DFT (PBEsol) run on Fe6GeZn (P4/mmm), (001) plane strained biaxially by -1.6% finished: DOS within ~0.2 eV of EF = 0.592 states/eV per atom, spin polarization around the Fermi energy = -4.70 %, max. atomic spin moment ms = 2.427 Bohr magnetons, E(ε) − E(0) = 2.680 meV atom⁻¹, mean biaxial stress (tension positive) = -2.442 GPa
r2SCAN+rVV10 run on AgCl6MnSc (P312) finished: mh* (harmonic average over directions) = 1.157 m_e, max. atomic spin moment ms = 4.540 Bohr magnetons